* TiN(111)/HfO2(001)/TiN(111) heterostructure with HfO2 in the monoclinic phase, Ti atom (bonded to 3 N at 2.10 to 2.11 Å and 2 O at 2.25 to 2.26 Å; in the electrode's outer plane) in a stack: r2SCAN meta-GGA (remark: one small model of the interface) net atomic charge of Ti from Bader analysis of the ground state 1.24 e
* bare TiN (100) substrate, surface Ti atom (bonded to 5 N, and to S of the adsorbate; 0.1 Å below the adsorbate-free surface's top heavy atom) beside intact adsorbed H2S, adsorbed at an areal density of 0.86/nm²: r²SCAN on r²SCAN+rVV10 geometries Bader atomic charge q(Ti) in the electronic ground state 1.81 e, Bader charge on Ti in the core-hole state, including the charge of the hole 1.44 e
* TiN(001)/a-Al2O3/TiN(001) stack with 5.2 extra O atoms per nm², Ti atom (bonded to 1 H at 1.98 Å and 5 N at 2.02 to 2.17 Å; bonded to the added H; in the electrode's outer plane) at H on O's site (1.8 Å into the amorphous Al2O3 from the electrode's outer plane) in a stack: r2SCAN meta-GGA (remark: one small model of the interface; the stack has a lower, rebuilt form) net atomic charge of Ti from Bader analysis of the ground state 1.92 e
* amorphous HfO2 and amorphous SiO2 between TiN(001) electrodes with 1.7 more O per nm², Ti atom (bonded to 1 O at 1.70 Å and 5 N at 2.13 to 2.47 Å; bonded to the added O; 0.3 Å outside the electrode's outer plane against the amorphous SiO2) at interstitial O (2.0 Å into the amorphous SiO2 from the electrode's outer plane) in a stack: r2SCAN meta-GGA (remark: one small model of the interface) net atomic charge of Ti from Bader analysis of the ground state 2.06 e
* bare non-crystalline InGaZnO4, Ti atom (bonded to 4 Cl, and to 2 O of the surface) of intact adsorbed TiCl4, adsorbed at an areal density of 0.86/nm²: r²SCAN on r²SCAN+rVV10 geometries (remark: one small patch, and a learned potential made the glass) Bader atomic charge q(Ti) in the electronic ground state 2.15 e
* bare TiSi2 (001) substrate (C54 phase), surface Ti atom (bonded to 8 Si, and to Cl of the adsorbate; level with the adsorbate-free surface's top heavy atom) beside intact adsorbed SiMe3Cl, adsorbed at an areal density of 0.64/nm²: r²SCAN on r²SCAN+rVV10 geometries (remark: the thin slab distorts; the surface is metastable, as it has a lower form; at best metastable, as a reacted form is lower) Bader atomic charge q(Ti) in the electronic ground state 1.27 e, Bader charge on Ti in the core-hole state, including the charge of the hole 0.87 e
* a-Al2O3 (7.2 OH/nm²), Ti atom (bonded to 4 Cl, and to 2 O of the surface) of intact adsorbed TiCl4, adsorbed at an areal density of 0.90/nm²: r²SCAN on r²SCAN+rVV10 geometries (remark: one small patch, and a learned potential made the glass; the surface is metastable, as it has a lower form; less sure, as electrons probably drifted into a level that the hole pulls down) Bader charge on Ti in the core-hole state, including the charge of the hole 1.83 e, Bader electron gain ΔN of the adsorbate in response to core ionization (overestimates the transferred charge) 0.39
* InAs in F-43m, Ti on In's site at the coherent twin boundary on (111), a rotation twin, charge +1: r2SCAN meta-GGA Q_Bader(Ti), site nearest the fault plane 1.55 e, dNN(Ti), site closest to fault plane 2.489 angstrom, titanium Bader net charge away from the fault (bulk-like site) 1.55 e, Ti nearest-neighbour distance far from the fault plane 2.496 angstrom